Formula, Space group, System, Theory, Remark, Transition level above valence band (+4/+2) [eV]
wurtzite CdSe, P6_3mc, Ge at the Se position (GeSe), G₀W₀@r²SCAN + r²SCAN+rVV10 relaxation energies, "spin-orbit coupling matters here, and is left out; a charge may not be stable; an unsure finite-size correction; may be too deep; not converged with the cell's size; not checked against measurements", 0.28